| compound | case | method | remark | result |
|---|---|---|---|---|
| the reaction CH3OH* → CH3O* + H* on Ru(0001) precovered with 0.6 cymene per nm² | 1.59 nm² cell, cymene: p-cymene | RPBE//rev-vdW-DF2 | - | forward barrier E_a,fwd, referenced to the adsorbed reactant 0.76 eV; reverse activation barrier from the separately adsorbed products 1.17 eV |
| the reaction CH3CH2I* → CH3CHI* + H* on Rh(111) precovered with 3.0 CH2CHCH2 per nm² | 1.01 nm² cell | r²SCAN+rVV10//rev-vdW-DF2 | the same calculation in rev-vdW-DF2 missed its lab check on clean surfaces' barriers; the barrier may be too high, as the path starts above the reactants' lowest state; the slab's lower magnetic state isn't used | forward barrier E_a,fwd, referenced to the adsorbed reactant 0.92 eV |